interstitial H in amorphous In-Sn-Zn oxide (In:Sn:Zn = 4:1:1) (Fermi level at the conduction band minimum, against ½H2) was studied in HSE06 (relaxed in HSE06) (remark: a learned potential made the glass; the activation energy is too high, to judge by measurements on In-Ga-Zn oxides), where its standard deviation over samples of the minimum E_form plus long-range migration barrier, charge state +1 equals 0.13 eV. Within DD-PBE0, H at an interstitial site in amorphous In-Zn oxide (In:Zn = 2:1 at. ratio) (E_F = E_CBM, μ = ½E(H2)) (remark: a learned potential made the glass; the activation energy is too high, to judge by measurements) is found to have a standard deviation over samples of the minimum E_form plus long-range migration barrier, charge state +1 of 0.10 eV. Within DD-PBE0, H at an interstitial site in amorphous Ga-Zn oxide (Ga:Zn = 1:2 at. ratio) (E_F = E_CBM, μ = ½E(H2)) (remark: a learned potential made the glass; the activation energy is too high, to judge by measurements) is found to have a standard deviation over samples of the minimum E_form plus long-range migration barrier, charge state +1 of 0.09 eV. Within DD-PBE0, hydrogen interstitial (H_i) in a-In-Ga-Zn-O with In:Ga:Zn = 5:1:6 (E_F = E_CBM, μ = ½E(H2)) (remark: a learned potential made the glass; the activation energy is too high, to judge by measurements) is found to have a standard deviation over samples of the minimum E_form plus long-range migration barrier, charge state +1 of 0.09 eV.